{"compound": "CoCuAl2(110) slab", "space_group": "P4/mmm, #123", "system": "t_film = 6.1 Å", "method": "DFT (PBEsol)", "E_surf [J/m2]": 1.79}
{"compound": "Janus SnSSe", "space_group": "P3m1, #156", "system": "2D form, N = 3 layers", "method": "r2SCAN+rVV10", "conduction-band effective mass [m0]": 0.35}
{"compound": "In6Se3Te2S", "system": "sheet", "method": "WC", "remark": "doubtful", "IP [eV]": 5.54}
{"compound": "Ge2NI", "space_group": "Pmn21, #31", "method": "DFT (PBE)", "hole conductivity effective mass (directional harmonic mean) [m0]": 0.421}
{"compound": "InAlN2", "space_group": "Cm", "system": "Si substituting for N (site 2 of 6), 1 in 18", "method": "r2SCAN meta-GGA", "theoretical width of the largest electronic gap close to E_F [eV]": 0.357, "theoretical occupied-unoccupied gap [eV]": 0.041, "measured": "Al0.5In0.5N (alloy, wurtzite, P63mc): optical gap = 2.56 eV (film, sputtered on sapphire, degenerate n-type 10^20-10^21 cm-3, Burstein-Moss shifted)"}
{"compound": "HfZrC2", "space_group": "P-6m2", "system": "(11-20) surface, 5.0 Å film", "method": "DFT (PBEsol)", "remark": "doubtful", "mean density of states in a window of roughly ±0.2 eV centred on E_F [states/eV per atom]": 0.541}
{"compound": "Be2GaTi3", "space_group": "P-3m1", "system": "neutral Ga-on-Be antisite, 36-atom cell, from the pure elements", "method": "DFT (PBEsol)", "formation enthalpy [eV]": -0.46}
{"compound": "Ga6As2Sb3P", "space_group": "Cm", "method": "PBE+D3", "remark": "doubtful: it includes the strain energy of another functional's geometry", "ΔH_f [eV per atom]": -0.22}
{"compound": "Ga2AlAs3", "space_group": "Pm", "method": "DFT (PBE)", "a-axis length [Å]": 7.053, "b [Å]": 4.073, "c-axis lattice parameter [Å]": 9.962}
{"compound": "Ta2WPtSiGe3", "space_group": "Pm, #6", "method": "DFT (PBE)", "average distance from Si to its 6 nearest neighbors [Å]": 2.615, "average distance from Ge to its 6 nearest neighbors [Å]": 2.675}
{"compound": "Mg4AsBrCl4", "space_group": "Amm2, #38", "method": "DFT-LDA", "volume [Å3/atom]": 24.1}
{"compound": "La2Cu2In", "space_group": "P4/mbm", "method": "PET-OMat-S (machine-learned potential)", "ΔH_f [eV per atom]": -0.34}
{"compound": "NiAs-type PtPb(10-10) slab", "system": "t_film = 7.6 Å", "method": "DFT (PBE)", "theoretical energy band gap [eV]": 0.00}
{"compound": "RuSn2", "space_group": "I4/mcm", "system": "(101) surface, 6.4 Å film", "method": "DFT (PBEsol)", "E_surf [J/m2]": 1.12}
{"compound": "MgZnO2", "space_group": "P-4m2, #115", "system": "(001) biaxial strain, ε_∥ = +2%", "method": "DFT (PBE)", "a-axis length [Å]": 3.350, "c-axis lattice parameter [Å]": 4.406}
{"compound": "Zn2SnGeN4", "space_group": "Pc, #7", "system": "neutral V_N (site 1 of 4), 32-atom supercell", "method": "DFT (PBE)", "average nearest-neighbor outward relaxation at the defect site [Å]": 0.035, "max. displacement of host atoms [Å]": 0.244}
{"compound": "tetradymite-type Bi2Se2Te", "system": "2D form, 1 ML", "method": "PBE+D3(BJ)", "cleaving energy [J/m2]": 0.42}
{"compound": "CdI2 (cadmium(II) iodide)", "space_group": "R-3m, #166", "system": "2D form, 1 ML", "method": "r2SCAN+rVV10", "theoretical energy band gap [eV]": 2.85, "measured": "bulk CdI2 (phase not stated): band gap = 3.1 eV (bulk)"}
{"compound": "TiW2", "space_group": "Fmmm, #69", "method": "SevenNet-l3i5 (machine-learned potential)", "volume [Å3/atom]": 16.1}
{"compound": "2H-zinc(II) sulfide(10-10) slab", "system": "t_film = 6.6 Å", "method": "DFT-LDA", "theoretical direct band gap [eV]": 2.367, "measured": "bulk ZnS (2H, P63mc): band gap = 3.91 eV (2 K, gap at Gamma)"}
{"compound": "IrPt3", "space_group": "Pm-3m, #221", "method": "DFT (PBE)", "mean density of states in a window of roughly ±0.4 eV centred on E_F [states/eV per atom]": 1.483, "ħω_p (directional average) [eV]": 7.861, "⟨ρλ⟩ (orientational average) [10⁻¹⁶ Ω m²]": 4.242, "mixing energy relative to Pt and Ir in the Fm-3m structure [meV atom⁻¹]": 78.67}
{"compound": "WHfS2Te2", "space_group": "P-6m2, #187", "system": "As_Te, 1 in every 8 substituted", "method": "DFT-LDA", "remark": "doubtful: it includes the strain energy of another functional's geometry", "substitution energy E_sub [eV]": 0.60}
{"compound": "CdO", "system": "(001) film, about 12 Å thick, with Mg for the outermost Cd", "method": "DFT (PBEsol)", "average nearest-neighbour interatomic distance [Å]": 2.195, "vertical distance between the top and bottom atoms [Å]": 9.189, "nearest-neighbour distance from a substitution site to the rest of the slab [Å]": 2.060}
{"compound": "Cd5HgS2Se4", "space_group": "P3m1, #156", "method": "DFT (PBE)", "ΔH_f [eV per atom]": -0.54}
{"compound": "FeB-type titanium monosilicide(001) slab", "system": "t_film = 5.0 Å", "method": "DFT (PBEsol)", "mean density of states in a window of roughly ±0.2 eV centred on E_F [states/eV per atom]": 1.213}
{"compound": "Sr2FeH6(111) slab", "space_group": "Fm-3m, #225", "system": "t_film = 8.6 Å", "method": "TPSS", "remark": "doubtful", "electron affinity (EA) [eV]": 0.86}
{"compound": "TaNb2C3", "space_group": "P-3m1", "system": "Ti substituting for Nb, 1 in 8", "method": "DFT (PBE)", "substitution energy E_sub [eV]": -0.72}
{"compound": "Ca2P", "space_group": "R-3m, #166", "system": "O_P, 25% O-doped, under -1% (0001) epitaxial strain", "method": "DFT (PBE)", "mean density of states in a window of roughly ±0.4 eV centred on E_F [states/eV per atom]": 0.485}
{"compound": "C14 HfCr2", "method": "r2SCAN+rVV10", "remark": "doubtful: it includes the strain energy of another functional's geometry", "ΔH_f [eV per atom]": 0.10}
{"compound": "Pd (palladium)", "space_group": "Fm-3m, #225", "system": "(001) face, t_film = 13.8 Å", "method": "DFT (PBE)", "theoretical energy band gap [eV]": 0.00, "measured": "bulk Pd (Fm-3m): band gap = 0 eV (a metal, no gap)"}
{"compound": "VTeSe", "space_group": "P3m1", "system": "sheet, 1 layer", "method": "PBE+D3(BJ)", "remark": "doubtful", "mean density of states in a window of roughly ±0.2 eV centred on E_F [states/eV per atom]": 0.484, "spin polarisation near the Fermi level [%]": -11.49}
{"compound": "PdAuAl4(11-20) slab", "space_group": "R-3m, #166", "system": "t_film = 6.4 Å", "method": "DFT (PBE)", "average nearest-neighbour interatomic distance [Å]": 2.554, "slab thickness between the outermost nuclei [Å]": 4.272, "minimum interatomic distance [Å]": 2.537}